Relaxed structures from a DFT study of an ordered monolayer of the phosphonic acid C11H26NO3P (R-PO(OH)2 → RPO3H* + ½ H2, R = 11-aminoundecyl) on bare Al(111)

They can include metastable forms, forms that only their symmetry keeps from distorting, and reference structures, such as a clean host or a free molecule. Many lattices were held, and may come from another functional. Learned potentials proposed many of the starting structures, and made any amorphous part.

A slab (12 Al, 11 C, 25 H, 1 N, 3 O and 1 P atoms), relaxed in rev-vdW-DF2 with the first 6 atoms held:
53
Lattice="-4.2304 -2.4424 0 0 -4.8848 0 0 0 42" pbc="T T F"
Al -2.82 -3.257 1
Al 0 -3.257 1
Al -1.41 -0.814 1
Al -1.41 -4.071 3.303
Al -2.82 -1.628 3.303
Al 0 -1.628 3.303
Al -2.832 -4.931 5.724
Al -0.046 -4.866 5.705
Al -1.389 -2.421 5.703
Al -2.824 -3.266 7.891
Al -0.029 -3.255 8.251
Al -1.405 -0.822 8.272
O -4.082 -5.616 10.163
O -1.526 -0.954 10.269
H -3.998 -3.167 10.792
P -2.878 -6.171 10.926
O -3.076 -2.873 11.057
C -2.888 -5.582 12.627
H -2.727 -4.494 12.587
H -0.82 -3.173 12.702
H -2.02 -6.031 13.143
C -4.201 -5.925 13.34
H -0.056 -4.58 13.445
H -0.025 -1.727 14.607
C -0.095 -2.827 14.716
H -2.257 -2.901 14.78
H -3.467 -5.563 15.35
C -1.401 -3.184 15.423
H -1.463 -4.285 15.534
H -1.498 -1.427 16.684
C -1.557 -2.528 16.794
H -3.719 -2.608 16.857
H -0.701 -2.811 17.437
C -2.861 -2.894 17.497
H -2.92 -3.995 17.603
H -2.969 -6.029 18.768
C -3.014 -2.247 18.873
H -0.944 -4.807 18.951
H -2.15 -2.523 19.507
C -0.077 -0.191 19.586
H -0.115 -1.293 19.692
H -0.229 -3.328 20.852
C -0.234 -4.431 20.963
H -2.388 -4.616 21.066
H -3.586 -2.23 21.59
C -1.505 -4.867 21.685
H -1.512 -1.084 21.794
H -1.708 -3.136 22.967
C -1.663 -4.244 23.068
H -3.694 -4.569 23.26
H -0.768 -4.466 23.675
N -2.831 -4.81 23.757
H -2.919 -4.414 24.695

A slab (12 Al, 11 C, 25 H, 1 N, 3 O and 1 P atoms), relaxed in rev-vdW-DF2 with the first 6 atoms held:
53
Lattice="-4.2304 -2.4424 0 0 -4.8848 0 0 0 42" pbc="T T F"
Al -2.82 -3.257 1
Al 0 -3.257 1
Al -1.41 -0.814 1
Al -1.41 -4.071 3.303
Al -2.82 -1.628 3.303
Al 0 -1.628 3.303
Al -2.783 -4.868 5.707
Al -1.451 -2.422 5.748
Al 0 -0.045 5.698
Al -4.203 -5.717 7.893
Al -1.387 -5.68 8.284
Al -2.808 -3.278 8.27
O -2.636 -3.237 10.243
O -1.551 -0.913 10.207
H -3.729 -4.679 10.762
P -1.68 -2.25 10.938
O -0.207 -2.871 11.074
H -3.195 -6.396 12.593
C -2.226 -2.032 12.641
H -3.048 -4.019 12.866
H -1.5 -1.357 13.128
C -2.367 -3.346 13.416
H -1.391 -3.866 13.464
C -2.916 -3.13 14.828
H -3.854 -2.543 14.763
H -3.877 -5.058 14.961
H -2.212 -2.508 15.414
C -3.195 -4.434 15.571
H -2.257 -5.016 15.662
H -0.504 -1.189 16.862
C -3.805 -4.227 16.958
H -0.565 -3.704 17.052
H -3.12 -3.617 17.578
C -4.122 -5.533 17.682
H -3.193 -6.126 17.791
H -1.459 -2.297 18.947
H -1.507 -4.815 19.139
C -0.528 -2.888 19.057
H -4.087 -4.717 19.687
C -0.843 -4.197 19.775
H -4.14 -7.225 19.888
H -2.439 -3.448 21.029
C -1.49 -4.008 21.147
H -2.412 -5.963 21.236
H -0.845 -3.37 21.78
C -1.758 -5.327 21.865
H -0.811 -1.002 21.98
H -3.368 -4.635 23.133
C -2.391 -5.159 23.241
H -3.134 -2.193 23.4
H -1.754 -4.504 23.861
N -2.503 -1.573 23.917
H -2.91 -6.346 24.848

A slab (12 Al, 11 C, 25 H, 1 N, 3 O and 1 P atoms), relaxed in rev-vdW-DF2 with the first 6 atoms held:
53
Lattice="-4.2304 -2.4424 0 0 -4.8848 0 0 0 42" pbc="T T F"
Al -2.82 -3.257 1
Al 0 -3.257 1
Al -1.41 -0.814 1
Al -1.41 -4.071 3.303
Al -2.82 -1.628 3.303
Al 0 -1.628 3.303
Al -2.784 -4.863 5.705
Al -4.227 -2.482 5.717
Al -1.451 -2.418 5.733
Al -0.005 -3.257 7.901
Al -1.397 -5.686 8.27
Al -2.833 -3.269 8.29
O -1.411 -1.001 10.184
O -2.891 -3.096 10.283
H -3.555 -4.735 10.818
P -2.494 -1.766 10.947
O -3.757 -5.675 11.103
H -1.122 -2.762 12.599
C -1.981 -2.076 12.645
H -0.926 -5.076 12.752
H -2.809 -2.606 13.151
C -1.627 -5.662 13.376
H -2.536 -5.039 13.473
H -0.096 -1.613 14.659
H -0.013 -3.977 14.848
C -1.017 -1.006 14.758
H -1.708 -1.608 15.379
C -0.69 -4.586 15.48
H -1.616 -3.988 15.586
H -3.36 -2.943 16.747
H -3.284 -5.312 16.928
C -0.054 -4.786 16.855
H -0.73 -0.506 17.49
C -3.956 -5.919 17.567
H -0.652 -2.879 17.678
H -2.383 -1.825 18.823
C -3.311 -6.115 18.937
H -2.321 -4.195 19.01
H -3.98 -6.726 19.575
C -2.985 -4.806 19.651
H -3.914 -4.214 19.768
H -1.397 -5.588 20.886
C -2.328 -5.002 21.016
H -1.36 -3.07 21.071
H -2.979 -5.622 21.66
C -1.997 -3.693 21.729
H -2.923 -3.109 21.895
H -0.377 -4.519 22.889
C -1.276 -3.895 23.067
H -0.433 -2.011 23.108
H -1.919 -4.471 23.756
N -0.852 -2.678 23.761
H -1.647 -2.206 24.2

A slab (28 Al, 22 C, 50 H, 2 N, 6 O and 2 P atoms), relaxed in rev-vdW-DF2 with the first 14 atoms held:
110
Lattice="-9.8709 -2.4424 0 0 -4.8848 0 0 0 42" pbc="T T F"
Al -7.051 -5.699 1
Al -4.23 -5.699 1
Al -8.461 -3.257 1
Al -5.641 -3.257 1
Al -2.82 -3.257 1
Al 0 -3.257 1
Al -1.41 -0.814 1
Al -8.461 -6.513 3.303
Al -7.051 -4.071 3.303
Al -4.23 -4.071 3.303
Al -1.41 -4.071 3.303
Al -5.641 -1.628 3.303
Al -2.82 -1.628 3.303
Al 0 -1.628 3.303
Al -8.417 -4.863 5.597
Al -5.639 -4.927 5.642
Al -2.872 -4.864 5.649
Al -9.852 -2.471 5.57
Al -1.441 -2.482 5.579
Al -4.223 -2.43 5.635
Al -7.07 -2.42 5.679
Al -9.839 -5.742 7.801
Al -1.435 -0.888 7.816
Al -5.607 -3.309 7.901
Al -8.513 -3.323 8.137
Al -4.22 -5.774 8.269
Al -7.033 -5.736 8.299
Al -2.72 -3.3 8.325
O -8.684 -3.121 10.011
O -4.179 -5.531 10.161
O -7.148 -5.945 10.288
O -2.563 -3.527 10.307
P -7.749 -2.331 10.928
P -3.116 -4.802 10.99
H -6.704 -4.253 11.018
H -2.105 -1.865 10.952
O -1.93 -0.943 11.3
O -6.587 -3.333 11.396
H -9.493 -6.142 12.068
C -8.642 -6.757 12.419
H -4.587 -3.612 12.39
H -9.641 -3.779 12.485
H -4.995 -1.292 12.532
C -3.812 -4.37 12.588
H -7.999 -6.105 13.037
H -3.025 -3.895 13.202
C -9.136 -3.099 13.192
C -4.408 -5.605 13.275
H -8.268 -3.647 13.605
H -3.59 -1.389 13.602
H -1.07 -4.599 13.904
H -6.145 -4.637 14.123
H -1.3 -2.184 14.211
H -6.363 -2.274 14.33
C -0.239 -0.313 14.318
C -5.311 -5.28 14.465
C -0.803 -1.566 14.985
H -9.614 -7 15.072
C -5.863 -1.666 15.108
H -4.759 -4.686 15.219
H -9.838 -4.627 15.369
H -5.02 -2.285 15.469
H -2.623 -0.671 15.747
H -7.689 -5.696 15.899
H -2.834 -3.173 15.96
H -7.853 -3.32 16.101
C -1.786 -1.29 16.122
C -6.835 -6.304 16.259
C -2.338 -2.57 16.747
C -7.355 -2.713 16.881
H -1.29 -0.683 16.903
H -6.341 -5.692 17.04
H -1.494 -3.192 17.106
H -6.497 -3.319 17.229
H -4.173 -1.736 17.54
H -9.183 -6.768 17.692
H -4.291 -4.258 17.744
H -9.341 -4.388 17.884
C -3.314 -2.334 17.899
C -8.323 -2.489 18.042
C -3.818 -3.631 18.527
C -8.837 -3.785 18.663
H -2.824 -1.717 18.675
H -7.826 -6.763 18.821
H -2.955 -4.213 18.902
H -7.977 -4.393 19.003
H -5.689 -2.874 19.314
H -0.768 -0.479 19.494
H -5.699 -5.387 19.575
H -0.985 -2.997 19.607
C -4.799 -3.42 19.68
C -9.8 -3.562 19.828
C -5.223 -4.732 20.332
H -4.329 -2.776 20.443
C -0.49 -2.416 20.406
H -9.285 -2.99 20.625
H -4.325 -5.266 20.689
H -9.53 -5.49 20.778
H -7.09 -4.018 21.156
H -2.303 -1.524 21.168
H -6.906 -6.482 21.471
C -6.176 -4.55 21.507
C -1.497 -2.187 21.528
N -2.109 -3.454 21.949
N -6.462 -5.845 22.14
H -5.707 -3.896 22.263
H -1.41 -4.069 22.374
H -0.993 -1.639 22.358
H -2.832 -3.294 22.654
H -7.109 -5.737 22.925

A slab (28 Al, 22 C, 50 H, 2 N, 6 O and 2 P atoms), relaxed in rev-vdW-DF2 with the first 14 atoms held:
110
Lattice="-9.8709 -2.4424 0 0 -4.8848 0 0 0 42" pbc="T T F"
Al -7.051 -5.699 1
Al -4.23 -5.699 1
Al -8.461 -3.257 1
Al -5.641 -3.257 1
Al -2.82 -3.257 1
Al 0 -3.257 1
Al -1.41 -0.814 1
Al -8.461 -6.513 3.303
Al -7.051 -4.071 3.303
Al -4.23 -4.071 3.303
Al -1.41 -4.071 3.303
Al -5.641 -1.628 3.303
Al -2.82 -1.628 3.303
Al 0 -1.628 3.303
Al -8.474 -4.921 5.618
Al -5.691 -4.861 5.606
Al -2.801 -4.91 5.59
Al -0.03 -4.874 5.624
Al -4.256 -2.474 5.597
Al -7.035 -2.422 5.631
Al -1.376 -2.411 5.667
Al -4.252 -5.699 7.823
Al -8.446 -3.292 7.847
Al -2.819 -3.314 7.868
Al -0.01 -3.358 8.147
Al -7.052 -5.688 8.209
Al -5.595 -3.237 8.251
Al -1.487 -0.858 8.35
O -0.134 -3.353 10.037
O -7.005 -5.78 10.215
O -5.525 -3.016 10.216
O -1.304 -1.073 10.234
H -4.743 -4.762 10.738
H -8.097 -4.526 10.891
P -0.391 -2.111 10.892
P -5.915 -1.711 10.942
O -4.623 -5.668 11.129
O -8.823 -3.923 11.233
H -2.025 -3.142 12.26
H -7.369 -2.703 12.51
C -1.094 -2.588 12.484
C -6.42 -2.149 12.612
H -9.689 -6.761 12.71
H -5.062 -3.834 12.679
H -1.38 -1.662 13.016
H -6.636 -6.099 13.16
C -0.108 -3.43 13.302
C -5.361 -2.996 13.33
H -9.051 -5.287 13.445
H -4.446 -2.396 13.493
H -4.568 -5.32 14.517
H -6.783 -4.135 14.505
H -1.528 -4.492 14.564
C -0.615 -3.874 14.676
C -5.835 -3.581 14.661
H -9.15 -3.121 14.822
C -4.782 -4.517 15.249
H -0.911 -2.987 15.272
C -9.407 -7.107 15.419
H -3.83 -3.963 15.365
H -6.072 -2.772 15.377
H -8.481 -6.499 15.454
H -3.922 -2.019 16.345
H -6.113 -5.685 16.504
C -5.15 -5.143 16.591
C -9.763 -2.656 16.842
H -0.825 -0.812 16.831
H -8.448 -4.369 16.851
H -3.098 -5.549 17.115
C -4.062 -1.209 17.086
H -5.32 -4.347 17.34
H -0.107 -4.206 17.463
C -8.643 -3.478 17.483
H -7.704 -2.889 17.461
H -3.106 -3.58 18.163
H -5.293 -2.359 18.452
C -4.326 -1.818 18.46
H -7.648 -5.687 18.802
C -8.908 -3.935 18.918
C -3.208 -2.761 18.901
H -2.246 -2.212 18.87
H -9.856 -4.506 18.954
H -4.442 -5.894 19.206
H -6.822 -4.242 19.387
C -7.774 -4.805 19.461
H -9.055 -3.055 19.574
H -2.152 -5.095 19.984
H -4.351 -3.92 20.326
C -3.4 -3.352 20.296
H -1.288 -3.704 20.644
C -2.242 -4.261 20.708
H -6.693 -2.137 20.7
C -7.959 -5.281 20.903
H -8.899 -5.858 20.993
H -3.516 -2.538 21.036
H -5.839 -5.586 21.273
C -6.789 -6.146 21.372
H -8.073 -4.406 21.571
H -1.128 -1.563 21.821
C -2.379 -4.833 22.114
H -3.336 -5.394 22.195
N -1.195 -0.755 22.45
H -5.643 -3.367 22.598
H -2.44 -4.002 22.84
C -6.915 -1.754 22.809
H -7.869 -2.311 22.918
N -5.721 -2.53 23.184
H -1.275 -1.134 23.397
H -6.974 -5.77 23.489
H -5.79 -2.86 24.15

A slab (28 Al, 22 C, 50 H, 2 N, 6 O and 2 P atoms), relaxed in rev-vdW-DF2 with the first 14 atoms held:
110
Lattice="-9.8709 -2.4424 0 0 -4.8848 0 0 0 42" pbc="T T F"
Al -7.051 -5.699 1
Al -4.23 -5.699 1
Al -8.461 -3.257 1
Al -5.641 -3.257 1
Al -2.82 -3.257 1
Al 0 -3.257 1
Al -1.41 -0.814 1
Al -8.461 -6.513 3.303
Al -7.051 -4.071 3.303
Al -4.23 -4.071 3.303
Al -1.41 -4.071 3.303
Al -5.641 -1.628 3.303
Al -2.82 -1.628 3.303
Al 0 -1.628 3.303
Al -8.476 -4.862 5.635
Al -5.613 -4.911 5.594
Al -7.106 -2.47 5.605
Al -4.205 -2.415 5.598
Al -1.444 -2.425 5.618
Al -0.02 -0.032 5.625
Al -2.813 -4.86 5.774
Al -5.677 -3.277 7.825
Al -7.086 -5.75 7.885
Al -9.849 -5.708 7.904
Al -2.849 -3.158 8.148
Al -4.351 -5.726 8.172
Al -1.324 -0.827 8.212
Al -8.397 -3.329 8.384
O -2.957 -3.354 10.037
O -4.18 -5.591 10.052
O -1.601 -0.589 10.128
O -8.169 -3.435 10.291
H -6.897 -5.854 10.587
P -2.961 -4.8 10.572
H -0.496 -4.647 10.86
O -9.66 -6.587 11.429
P -8.276 -2.451 11.443
O -7.126 -6.25 11.476
H -1.924 -1.834 12.263
C -2.927 -4.801 12.365
H -2.147 -4.07 12.633
H -3.886 -4.401 12.736
H -6.291 -4.343 12.729
H -8.829 -4.116 12.983
C -8.14 -3.251 13.044
H -3.504 -1.9 13.046
C -2.586 -1.291 12.962
C -6.745 -3.696 13.497
H -6.093 -2.81 13.607
H -8.578 -2.547 13.777
H -0.787 -3.015 14.127
H -1.008 -0.503 14.191
C -1.883 -1.167 14.314
H -5.035 -5.628 14.604
H -7.526 -5.312 14.701
C -6.837 -4.453 14.825
C -1.416 -2.502 14.883
H -2.288 -3.164 15.046
H -2.542 -0.66 15.043
C -5.499 -4.962 15.357
H -4.803 -4.109 15.489
H -7.306 -3.798 15.586
H -9.377 -6.649 15.995
H -9.627 -4.148 16.015
C -0.627 -2.366 16.183
H -3.869 -2.048 16.467
H -6.358 -1.667 16.547
C -5.642 -5.715 16.681
C -0.146 -3.7 16.747
H -1.015 -4.37 16.897
H -1.251 -1.854 16.939
C -4.325 -1.382 17.226
H -3.609 -5.432 17.371
H -6.098 -5.045 17.436
H -8.38 -5.339 17.909
H -8.095 -2.945 17.88
C -9.246 -6.009 18.058
H -2.738 -3.404 18.269
H -5.214 -2.97 18.394
C -4.481 -2.151 18.538
C -8.763 -2.459 18.619
H -9.627 -3.142 18.734
H -0.02 -3.067 18.807
C -3.165 -2.739 19.047
H -2.429 -1.922 19.185
H -4.911 -1.486 19.312
H -7.181 -6.523 19.847
H -6.833 -4.131 19.751
H -1.58 -4.783 20.031
C -8.032 -2.334 19.956
H -4.06 -4.321 20.233
C -3.306 -3.52 20.353
C -7.52 -3.67 20.486
H -8.366 -4.378 20.593
H -8.712 -6.767 20.704
C -1.985 -4.124 20.826
H -1.231 -3.327 20.975
H -3.704 -2.848 21.138
H -5.954 -2.845 21.716
C -6.795 -3.552 21.822
H -0.457 -1.229 21.798
H -2.894 -0.817 21.98
C -2.11 -4.926 22.116
N -6.246 -4.856 22.229
H -7.005 -5.526 22.383
N -0.801 -0.582 22.515
H -7.493 -3.113 22.569
H -2.461 -4.261 22.926
H -5.744 -4.774 23.117
H -0.881 -1.128 23.377

A slab (28 Al, 22 C, 50 H, 2 N, 6 O and 2 P atoms), relaxed in rev-vdW-DF2 with the first 14 atoms held:
110
Lattice="-9.8709 -2.4424 0 0 -4.8848 0 0 0 42" pbc="T T F"
Al -7.051 -5.699 1
Al -4.23 -5.699 1
Al -8.461 -3.257 1
Al -5.641 -3.257 1
Al -2.82 -3.257 1
Al 0 -3.257 1
Al -1.41 -0.814 1
Al -8.461 -6.513 3.303
Al -7.051 -4.071 3.303
Al -4.23 -4.071 3.303
Al -1.41 -4.071 3.303
Al -5.641 -1.628 3.303
Al -2.82 -1.628 3.303
Al 0 -1.628 3.303
Al -8.42 -4.915 5.588
Al -2.843 -4.924 5.639
Al -4.274 -2.428 5.611
Al -1.424 -2.416 5.556
Al -0.031 -0.012 5.579
Al -5.633 -4.89 5.705
Al -7.029 -2.43 5.654
Al -8.46 -3.359 7.847
Al -0.009 -3.254 7.833
Al -2.855 -3.234 7.8
Al -1.369 -0.812 8.142
Al -7.11 -5.833 8.343
Al -4.277 -5.784 8.332
Al -5.67 -3.371 8.294
O -1.444 -0.461 9.981
O -3.957 -5.776 10.269
O -5.709 -3.264 10.323
O -7.317 -6.135 10.367
H -3.951 -3.292 10.74
P -2.697 -5.098 10.829
H -7.928 -4.552 10.798
O -8.18 -3.589 10.93
O -3.005 -3.527 10.964
P -6.924 -2.602 11
H -0.835 -3.828 12.177
C -2.216 -0.627 12.507
H -2.002 -1.706 12.559
H -5.468 -5.534 12.8
C -6.707 -2.426 12.783
C -0.999 -4.636 12.914
H -0.085 -0.365 12.872
H -4.583 -2.156 13.064
H -7.66 -1.98 13.125
H -3.075 -5.298 13.158
H -6.693 -3.458 13.184
C -5.521 -1.628 13.313
H -9.802 -4.712 13.923
C -1.169 -4.004 14.296
H -2.119 -3.433 14.318
H -8.936 -6.071 14.643
C -0.021 -3.072 14.681
C -5.632 -1.424 14.829
H -4.391 -4.544 14.859
H -6.589 -5.798 15.051
H -1.277 -4.796 15.062
H -5.693 -2.41 15.333
H -3.529 -1.149 15.262
C -4.484 -5.496 15.421
H -8.879 -3.109 15.725
C -0.175 -2.459 16.072
H -1.143 -1.922 16.135
H -7.942 -4.474 16.336
C -8.911 -3.948 16.446
H -3.45 -3.368 16.782
H -0.236 -3.269 16.823
C -4.632 -5.17 16.907
H -5.6 -4.661 17.079
H -2.527 -4.799 17.242
C -3.493 -4.282 17.408
H -4.672 -1.222 17.497
H -7.9 -6.458 17.575
C -9.022 -3.403 17.869
H -0.125 -0.445 17.991
H -6.916 -2.948 18.085
C -7.891 -2.449 18.253
H -9.045 -4.251 18.581
H -2.476 -2.038 18.629
C -3.591 -3.871 18.877
H -4.568 -3.385 19.068
H -1.485 -3.424 19.088
C -2.457 -2.93 19.286
H -6.941 -4.968 19.442
H -3.573 -4.777 19.515
C -7.971 -1.98 19.706
H -8.965 -6.413 19.894
H -5.887 -6.323 19.889
C -6.878 -5.867 20.083
H -7.897 -2.86 20.372
H -1.411 -0.627 20.419
C -2.496 -2.481 20.746
H -0.395 -2.009 20.871
H -3.475 -2.006 20.96
C -1.363 -1.512 21.081
H -2.424 -3.364 21.409
C -6.945 -5.443 21.546
H -5.035 -4.661 21.527
H -7.956 -5.052 21.769
N -5.972 -4.369 21.82
H -6.801 -6.346 22.176
H -9.286 -2.831 22.455
C -1.368 -1.046 22.531
N -0.328 -4.911 22.746
H -5.917 -4.179 22.824
H -2.347 -0.586 22.768
H -1.263 -1.936 23.187
H -0.248 -4.678 23.739

A slab (16 Al, 11 C, 25 H, 1 N, 3 O and 1 P atoms), relaxed in rev-vdW-DF2 with the first 8 atoms held:
57
Lattice="-5.6405 0 0 0 -4.8848 0 0 0 42" pbc="T T F"
Al -2.82 -3.257 1
Al 0 -3.257 1
Al -4.23 -0.814 1
Al -1.41 -0.814 1
Al -4.23 -4.071 3.303
Al -1.41 -4.071 3.303
Al -2.82 -1.628 3.303
Al 0 -1.628 3.303
Al -1.426 -2.456 5.634
Al -5.626 -0.02 5.638
Al -2.857 -4.846 5.668
Al -4.189 -2.4 5.703
Al -5.62 -3.308 7.87
Al -1.448 -0.838 7.88
Al -2.766 -3.296 8.24
Al -4.288 -0.834 8.278
O -2.741 -3.069 10.139
O -4.345 -1.049 10.243
H -4.862 -4.259 10.896
P -3.817 -2.328 10.941
O -5.025 -3.333 11.234
H -2.221 -0.032 11.925
H -1.137 -1.395 12.219
C -3.225 -1.86 12.569
C -2.04 -0.886 12.604
H -2.988 -2.793 13.11
H -4.102 -1.421 13.081
H -0.765 -3.447 13.529
H -5.347 -4.798 13.899
C -1.817 -0.39 14.037
C -0.648 -4.307 14.214
H -2.747 -4.784 14.389
H -1.677 -1.261 14.708
H -5.094 -1.983 15.195
H -4.035 -3.349 15.557
C -0.507 -3.817 15.656
C -4.978 -2.855 15.867
H -1.448 -3.319 15.964
H -0.397 -4.686 16.333
H -3.789 -0.537 16.815
H -2.728 -1.894 17.202
C -4.839 -2.365 17.308
C -3.671 -1.397 17.503
H -0.141 -1.878 17.625
H -4.714 -3.235 17.98
H -2.488 -3.931 18.415
H -1.426 -0.413 18.806
C -3.525 -0.885 18.936
C -2.365 -4.79 19.1
H -4.473 -0.401 19.247
H -3.373 -1.741 19.619
H -0.274 -3.63 20.234
C -2.211 -4.271 20.524
N -1.156 -3.245 20.588
H -3.158 -3.799 20.85
H -2.035 -0.251 21.197
H -0.983 -2.963 21.556

A slab (16 Al, 11 C, 25 H, 1 N, 3 O and 1 P atoms), relaxed in rev-vdW-DF2 with the first 8 atoms held:
57
Lattice="2.8203 4.8848 0 -2.8203 4.8848 0 0 0 42" pbc="T T F"
Al 0 1.628 1
Al -1.41 4.071 1
Al 1.41 4.071 1
Al 0 6.513 1
Al 0 3.257 3.303
Al -1.41 5.699 3.303
Al 1.41 5.699 3.303
Al 0 8.141 3.303
Al 2.811 4.878 5.642
Al 1.397 7.327 5.646
Al 0.031 4.903 5.722
Al -1.394 7.341 5.684
Al -0.057 1.595 7.925
Al -1.479 4.041 7.917
Al -0.049 6.52 8.348
Al 1.374 4.026 8.394
O 0.012 6.39 10.234
O 1.247 4.147 10.284
H -1.584 4.125 10.805
P 0.35 5.133 11.051
O -0.997 4.414 11.55
H 2.18 5.906 12.254
C 1.162 5.611 12.574
H 0.236 7.565 12.615
H 1.274 4.71 13.204
C 0.493 6.766 13.331
H -0.457 6.423 13.781
H -0.409 2.64 13.95
H -2.037 4.498 14.243
C -1.399 2.445 14.409
C -1.905 3.742 15.04
H 1.59 6.568 15.194
H -0.087 8.462 15.485
H 0.053 4.419 15.667
H -1.505 6.377 15.913
C -0.957 4.29 16.109
C -1.413 5.618 16.715
H -0.839 3.539 16.915
H -2.433 5.496 17.134
H 0.541 6.261 17.391
H 1.808 3.348 17.616
C -0.48 6.141 17.808
C -0.935 7.469 18.414
H -0.392 5.382 18.609
H 0.857 2.467 18.814
H -1.81 3.21 19.117
H 2.282 5.191 19.292
C -0.016 7.987 19.522
C 2.345 4.439 20.104
H 0.054 7.234 20.331
H 1.32 4.347 20.513
H -1.339 5.021 20.813
H -0.013 2.086 20.986
C -2.381 4.97 21.204
N -0.061 1.368 21.715
H -2.364 4.253 22.043
H 0.515 1.7 22.492

A slab (16 Al, 11 C, 25 H, 1 N, 3 O and 1 P atoms), relaxed in rev-vdW-DF2 with the first 8 atoms held:
57
Lattice="-5.6405 0 0 0 -4.8848 0 0 0 42" pbc="T T F"
Al -2.82 -3.257 1
Al 0 -3.257 1
Al -4.23 -0.814 1
Al -1.41 -0.814 1
Al -4.23 -4.071 3.303
Al -1.41 -4.071 3.303
Al -2.82 -1.628 3.303
Al 0 -1.628 3.303
Al -1.394 -2.452 5.643
Al -2.836 -0.014 5.637
Al -5.603 -4.839 5.713
Al -4.271 -2.401 5.659
Al -2.86 -3.268 7.857
Al -1.389 -0.846 7.902
Al -0.066 -3.254 8.261
Al -4.186 -0.834 8.263
O -0.07 -3.505 10.158
O -4.11 -0.649 10.238
P -4.627 -4.255 10.943
H -3.572 -2.33 10.892
O -3.41 -3.256 11.228
H -0.596 -1.65 11.926
H -1.661 -0.278 12.248
C -5.205 -4.724 12.576
C -0.759 -0.801 12.615
H -5.425 -3.791 13.125
H -4.327 -0.293 13.075
H -2.049 -3.116 13.515
H -3.087 -1.764 13.938
C -0.969 -1.311 14.045
C -2.144 -2.271 14.222
H -0.04 -1.817 14.38
H -1.093 -0.448 14.729
H -3.348 -4.603 15.164
H -4.381 -3.237 15.593
C -2.262 -2.796 15.654
C -3.437 -3.75 15.864
H -1.321 -3.312 15.93
H -2.349 -1.943 16.355
H -4.646 -1.19 16.777
H -0.026 -4.708 17.229
C -3.547 -4.283 17.293
C -4.727 -0.349 17.493
H -2.606 -4.805 17.557
H -3.63 -3.434 17.998
H -0.342 -2.654 18.337
H -1.338 -1.293 18.86
C -4.845 -0.905 18.913
C -0.402 -1.84 19.087
H -3.913 -1.449 19.17
H -4.914 -0.074 19.639
H -1.677 -4.05 19.868
C -0.513 -2.46 20.484
N -1.616 -3.41 20.665
H -5.206 -2.981 20.722
H -2.512 -2.92 20.721
H -0.624 -1.664 21.24
